Calculated properties

Au3 Bi2 Sn2 (C2/m, #12) by r2SCAN+rVV10 -> field gradient Vzz (Sn) 9.74 ×10²¹ V/m², field gradient's asymmetry (Sn) 0.66, field gradient Vzz (Bi) 21.7 ×10²¹ V/m², field gradient's asymmetry (Bi) 0.46, quadrupole coupling size (Bi) 222 MHz, highest NQR line (Bi) 36.3 MHz
I8 Li1 Sn3 (R-3m, #166) by r2SCAN+rVV10 -> field gradient Vzz (Li) -0.01 ×10²¹ V/m², field gradient Vzz (Sn) 3.92 ×10²¹ V/m², field gradient's asymmetry (Sn) 0.11